Within DFT-HSE06, Sb substituting for Hg in Ag2HgSiS4 (Pmn21) (1 in 4) is found to have a calculated maximum bandgap in the neighbourhood of the Fermi energy of 1.101 eV, a calculated E_LUMO − E_HOMO of 1.101 eV, a net spin magnetisation per cell of 1 μB and a largest atomic spin magnetic moment of 0.496 μB.
A neutral Mo-on-Ta antisite (next to 5 Mo and 9 Ta) in TaMo (P4/nmm) (32-atom cell) was studied in r2SCAN+rVV10, where its electronic DOS in a window of about ±0.4 eV centered on the Fermi energy equals 0.641 states/eV per atom.